{"formula": "Nb2SnC MAX phase", "sg": "P63/mmc", "xc": "RPBE + Boltzmann transport", "remark": "the same calculation in r2SCAN missed its lab check", "phonon-limited electrical resistivity along a at 373 K [μΩ-cm]": 18.0, "electrical resistivity due to phonon scattering at 373 K, current along c [μΩ-cm]": 38.7, "average electrical resistivity over crystal directions at 373 K, phonon scattering only [μΩ-cm]": 21.9}